Calculated properties

Ag9Cu (P4/m), (110) surface, 9.0 Å film
functional: hybrid DFT (HSE06)
remark: doubtful: the cell, or its vacuum, may be too small for this result
work function Φ: 4.11 eV